r²SCAN+D3(BJ) predicts that the (0 1 0) surface of AlGa3Ca2 (space group No. 8) (9.0 Å thick layer) has a surface energy of 1.15 J/m². MEAM (force field) gives V4Pd (space group Fmmm) (remark: without LO-TO splitting) a top optical phonon of 264 cm⁻¹. r²SCAN+SOC predicts that the (1 0 0) surface of Nb3Si2 (space group No. 127) (10.1 Å thick layer) has a density of states within about 0.2 eV of the Fermi level of 0.639 states/eV per atom. DFT-PBEsol predicts that the (0 0 1) surface of Ga6Co5Mn (space group No. 71) (12.0 Å thick layer) has a surface energy of 1.64 J/m². DFT-HSE06 gives the (0 0 1) surface of GdFeO3-type RhBiO3 (10.6 Å thick layer) (remark: doubtful: the cells may differ in a second way, such as a distortion that only some of them made, so their differences needn't come from the stated change) an electron affinity of 3.88 eV. DFT (LDA) gives the (11-20) surface of Cd3HgTe4 (space group P3m1) (6.9 Å film) an electron affinity of 3.90 eV. SG4 predicts that substitutional rubidium on the potassium site in RuLaK2O6 (space group No. 225) (1 of 6 replaced) has a density of states within about 0.4 eV of the Fermi level of 0.479 states/eV per atom. DFT-PBEsol gives SrCa2Ga2 (space group P4/mbm) a lattice constant a of 8.172 Å, a lattice constant c of 4.350 Å, a density of 3.513 g/cm³, a mean distance to the nearest neighbour of 2.980 Å and a shortest distance between two atoms of 2.596 Å. DFT-PBEsol predicts that a neutral carbon monovacancy (site 2 of 2) in Ge3C2 (space group No. 44) (30-atom simulation cell) (remark: doubtful: it relaxed to a cell whose proportions differ from the given one's by over 8%) has a density of states within about 0.4 eV of the Fermi level of 0.160 states/eV per atom. DFT-r2SCAN gives Ni2CoFe3Ge3 (space group No. 38) a volume of 12.5 Å³ per atom. TASK gives Cd2Pb4Se5Te (space group No. 164) a hole mass (harmonic mean over directions) of 0.258 m_e. DFT-r2SCAN gives Au2Pd5Sb (space group No. 12) a density of states within about 0.4 eV of the Fermi level of 0.411 states/eV per atom.